First-principles data

We ran ωB97X-D3(BJ) on the transition state of the gas-phase ligand exchange AlH(CH3)2 + Si(CH3)3(N(CH3)2) → Al(N(CH3)2)(CH3)2 + SiH(CH3)3 (singlet path) and found that its length of the Al-H bond being cleaved is 1.75 Å, its Al–H Mayer BO (bond being broken) is 0.38, its length of the Si-N bond being cleaved is 2.21 Å, its Si–N Mayer BO (bond being broken) is 0.43, its forming Al–N bond length is 1.89 Å and its MBO(Al···N) for the bond being formed is 0.71.